[DFT-HSE06] aragonite-type PbCO₃, Cl_O, site 4c at 0.1 0.25 0.59: charge-state transition level (1+/1-) referenced to the VBM = 2.89 eV, charge-state transition level (1+/1-) under the CBM = 1.74 eV